DFT results

ordered LiBa0.5Ca0.5P [P-3m1, trigonal], (11-20) facet, 4.4-Å-thick slab / DFT (PBEsol) / surface energy: 0.72 J/m²
F5 Ga1 Hf1 [C2/c, monoclinic], niobium atom occupying a hafnium lattice site, 1 out of 4 / DFT (PBEsol) / theoretical widest gap near the Fermi level: 1.949 eV / theoretical gap between filled and empty levels: 0.611 eV
SnGe3 [C2], (100) surface, 16.7 Å film, hydrogen-capped / hybrid DFT (HSE06) / ionization potential: 4.57 eV
Ga3 Mg1 Sn4 Sr2 [C222, orthorhombic], antimony atom occupying a tin lattice site (site 1 of 3), 1 out of 12 / DFT (r2SCAN) / density of states within about 0.4 eV of the Fermi level: 0.306 states/eV per atom